First-principles data

formula  space group  case  method  remark  result
RuGdSr<sub>2</sub>O<sub>6</sub>  P2<sub>1</sub>/c  neutral O self-interstitial (O<sub>i</sub>), 40 atoms per supercell  DFT (PBEsol)  not the ground state  calculated gap between filled and empty levels 0.072 eV
NaBGeO<sub>4</sub>  I-4  -  vdW-DF-cx  -  electron effective mass 0.52 electron masses
Ta2VO6  P-31m  -  LDA+U  doubtful  electron effective mass 1.33 electron masses
ordered AlAs<sub>0.2</sub>Sb<sub>0.8</sub>  I-4  neutral H interstitial defect (H<sub>i</sub>), 40 atoms per supercell  DFT (r2SCAN)  -  net spin moment of the cell 1 μB; largest spin moment on one atom 0.092 μB
AlCu<sub>2</sub>Ag  P4mm  (1 1 0) surface, 8.7 Å thick layer  GAM  -  density of states within about 0.2 eV of the Fermi level 0.357 states/eV per atom
Ga<sub>3</sub>Co<sub>4</sub>Ge  P4/mmm  (1 1 0) surface, 4.0 Å thick layer  DFT (LDA)  -  magnetic moment 0.15 μB per atom
Pu  Fddd  (0 0 1) surface, 10.5 Å thick layer  v2-sregTM  -  density of states within about 0.2 eV of the Fermi level 2.779 states/eV per atom
ordered Ag<sub>2</sub>BiSbTe<sub>0.25</sub>Se<sub>3.75</sub>  Pm  -  DFT (r2SCAN)  -  lattice constant a 8.274 Å; lattice constant b 8.244 Å; lattice constant c 11.60 Å